When gaseous Cr(CO)5 is calculated with PBE0-D3(BJ), the shortest Cr-C distance (centre to ligand) is 1.820 Å, the longest Cr-C distance (centre to ligand) is 1.893 Å, the intrinsic atomic orbital charge on the central Cr is 0.38 e and the Bader charge on the central Cr is 1.15 e.